## Cu16Mg8RuSi7Se24S8 [No. 8]
r2SCANh results
theoretical band gap: 1.30 eV

## Rb3La2AuS4 [No. 14]
r2SCANh results
theoretical band gap: 1.78 eV

## KNbO3 [Amm2], start: r²SCAN
GW (G0W0@r2SCAN) results
theoretical band gap: 3.69 eV

## Rb2NaNbF6 [P21/c]
DFT-HSE06 results
theoretical band gap: 2.28 eV

## Li4Ba6Sr6Ag2Sc6Hf3O24Te6 [No. 22]
DFT-HSE06 results
theoretical band gap: 3.08 eV

## RbKTiO2(O2) [Cc]
DFT-HSE06 results
theoretical band gap: 4.94 eV

## NaNd3Al2O8 [Amm2]
GW (G0W0@r2SCAN) results
remark: 4f levels left out
theoretical band gap: 5.40 eV

## TaNbC [Pnma]
DFT-PBEsol results
theoretical band gap: 0.00 eV